Simulation summary

When C13H13Cl2NO [P21] is calculated with r2SCAN+rVV10, the volume is 9.8 Å³ per atom. When the Ta-Mo-Fe compound Ta3Mo2Fe [P4/mmm] is calculated with r2SCAN, the elastic constant (C11) is 376 GPa, the elastic constant (C12) is 145 GPa, the elastic constant (C13) is 148 GPa, the elastic constant (C33) is 392 GPa, the elastic constant (C44) is 62.1 GPa and the elastic constant (C66) is 71.7 GPa. We ran r2SCAN with spin–orbit coupling on Ac2HgF8 [C2/m] and found that its valence spin splitting is 0.00 meV, its valence spin splitting coefficient α is 0.00 eV Å, its conduction spin splitting is 0.00 meV and its conduction spin splitting coefficient α is 0.00 eV Å. When LiRuF6 [R-3] is calculated with r2SCAN, the hole mass (in the ab plane) is 7.0 m_e and the hole mass (along c) is 6.0 m_e. When the vanadium copper silicide VCuSi2 [P4/nmm] is calculated with r2SCAN, the calculated band gap is 0.00 eV. We ran r2SCAN on ordered Ba0.75Ca0.25B6 [P4/mmm] and found that its colour CIELAB (L*) is 63, its colour CIELAB (a*) is -1, its colour CIELAB (b*) is 1 and its colour CIELAB (C*) is 1. When Y2HfIr4Ga3 [P-4m2] is calculated with r2SCAN, the nearest neighbours (Ir–Ga) is 2.47 Å, the nearest neighbours (Hf–Ir) is 2.62 Å and the nearest neighbours (Y–Ga) is 3.12 Å. We ran r2SCAN on Y4MgAg2Zn [R-3m] (remark: metallic, and in good metals electrons carry most of the heat) and found that its bulk over shear modulus is 2.55, its longitudinal sound speed is 4.07 km/s, its transverse sound speed is 2.07 km/s, its mean sound speed is 2.32 km/s, its Debye temperature is 238 K and its minimum lattice thermal conductivity is 0.54 W/(m K). We ran r2SCAN on the La-Pd-Au-Ga compound La2PdAu3Ga4 [P-4m2] and found that its plasma frequency is 4.15 eV, its rms Fermi velocity is 5.20 ×10⁵ m/s, its resistivity times mean free path is 15.6 ×10⁻¹⁶ Ω m², its lowest plasma frequency is 2.02 eV, its highest plasma frequency is 4.88 eV and its resistivity times mean free path along best axis is 11.4 ×10⁻¹⁶ Ω m². When RbTlSiS3 [C2/m] is calculated with r2SCAN+rVV10, the electrons per atom (filled shells, S 3p) is 4.7 and the band centre from the valence band top (filled shells, S 3p) is -2.13 eV. We ran r2SCAN+rVV10 on TlTmS2 [R-3m] and found that its elastic constant (C11) is 102 GPa, its elastic constant (C12) is 28.0 GPa, its elastic constant (C13) is 34.7 GPa, its elastic constant (C33) is 99.1 GPa, its elastic constant (C44) is 31.8 GPa and its elastic constant (C14) is 12.3 GPa. We ran r2SCAN on the cobalt iron titanium sulfide CoFeTi4S8 [P-1] and found that its nearest neighbours (Co–S) is 2.38 Å, its nearest neighbours (Fe–S) is 2.40 Å and its nearest neighbours (Ti–S) is 2.41 Å.